When a neutral Nb vacancy (12-fold site) in Nb5Se4 (I4/m) (27-atom cell) is calculated with GFN1-xTB (tight binding), the density of states within about 0.4 eV of the Fermi energy is 1.388 states/eV per atom.
We ran PBE+D3(BJ) on the point defect S_i^{0} in Pt1 S1 Se3 Sn1 (P3m1) (supercell size: 24 atoms) and found that its largest displacement of a host atom is 0.462 Å.
When the point defect Ba_Sr in Pb3 S2 Se2 Sr1 (R-3m) (substituted fraction x = 1/4) is calculated with RPBE (remark: doubtful: it includes the strain energy of another functional's geometry), the substitutional energy is 0.13 eV.
We ran PBEsol on the (11-20) surface plane of Al1 N2 Y1 (R3m) (3.4 Å thick) and found that its electron affinity (EA) is 1.99 eV.
We ran LDA on a (110)-oriented film of iron mononitride (thickness ~9 Å, Ni replacing the outermost Fe atoms) and found that its density of states within about 0.2 eV of the Fermi energy is 0.663 states/eV per atom.
We ran PBE+D3(BJ) on the point defect V_S^{0} (site 5 of 5) in ordered SnS1.25Se0.75 (P1) (supercell size: 24 atoms) and found that its average outward breathing displacement of the defect's nearest neighbours is 0.020 Å and its largest displacement of a host atom is 0.714 Å.
We ran PBEsol on the point defect Sb_In^{0} in ordered In0.5Ga0.5Sb (Cm) (supercell size: 36 atoms) and found that its density of states within about 0.4 eV of the Fermi energy is 0.411 states/eV per atom.
We ran PBE on Au1 Cu1 Fe2 Ni2 (Pm) and found that its density of states within about 0.4 eV of the Fermi energy is 0.882 states/eV per atom, its spin polarization near the Fermi level is -58.61 % and its highest spin moment of any atom is 2.681 Bohr magnetons.
We ran PBE on ordered K4Sb2.5P0.5 (Cm) and found that its ρ is 2.846 g/cm³, its nearest-neighbor distance averaged over all atoms is 3.215 Å, its a-axis length is 12.39 Å, its lattice constant b is 5.357 Å, its lattice parameter c is 16.75 Å and its conventional unit cell angle β is 90.07 deg.
We ran PBE on ordered Sn0.5Si0.5O2 (P2_1) and found that its formation energy is -2.05 eV atom⁻¹.
We ran PBEsol on Pt1 Se1 Te1 (P3m1) and found that its a-axis length is 3.912 Å, its lattice parameter c is 4.915 Å, its ρ is 10.24 g/cm³, its nearest-neighbor distance averaged over all atoms is 2.599 Å and its minimum distance between any two atoms is 2.577 Å.
When C5 Ge5 Si2 (Pm) is calculated with PET-OMat-S (machine-learned potential), the Hill shear modulus is 99.55 GPa, the Hill-averaged Young's modulus is 240.7 GPa, the Poisson's ratio ν_H in the Hill approximation is 0.209, the H_V (empirical estimate) is 15.03 GPa, the polycrystalline P-wave velocity is 7.399 km s⁻¹ and the v_t (polycrystal) is 4.488 km s⁻¹.
We ran HSE06@PBE on the (010) surface plane of ordered GaAs0.5P0.5 (Cm) (17.6 Å thick) and found that its ionization potential is 5.42 eV.
When the (001) surface plane of rock salt lead monotelluride (12.9 Å thick) is calculated with WC (remark: doubtful: the k-points may have missed a band edge, or a crossing of bands), the electron affinity (EA) is 3.55 eV. Measurements on PbTe (Fm-3m) find an electron affinity of 4.6 eV.
When C2 N2 Nb3 Ta5 (Pm) is calculated with LDA (remark: doubtful: it includes the strain energy of another functional's geometry), the ΔE_mix vs. P21/m Nb4CN and P21/m Ta4CN is -4.298 meV per atom.
When Fe2Co3Al (P4/mmm) is calculated with PET-OMat-S (machine-learned potential), the formation energy is -0.23 eV atom⁻¹.